Simulation summary

* α-cristobalite SiO2(101) with 4.9 single silanols per nm², reaction O-ZnCl* + H2O → O-Zn(OH)* + HCl (co-reactant's ligand exchange; following O-H* + ZnCl2 → O-ZnCl* + HCl; the grafted Zn is bonded to one O and one OH of the surface), 1.63 nm² cell: transition-state theory on HSE06-D3(BJ)//r2SCAN+rVV10 with a CCSD(T) cluster correction (remark: r2SCAN+rVV10 missed its lab check on barriers; the products lie above the transition state) log10 of the rate of crossing the barrier in s⁻¹ (from the gas at 1 Torr, per free site, 300 °C) -3.3, log10 of the rate of crossing the barrier in s⁻¹ (from the gas at 1 Torr, per free site, 400 °C) -2.5, log10 of the rate constant of crossing the barrier in s⁻¹ (from the adsorbed state, 100 °C) -8.9, log10 of the rate constant of crossing the barrier in s⁻¹ (from the adsorbed state, 200 °C) -4.5, log10 of the rate constant of crossing the barrier in s⁻¹ (from the adsorbed state, 300 °C) -1.6, log10 of the rate constant of crossing the barrier in s⁻¹ (from the adsorbed state, 400 °C) 0.4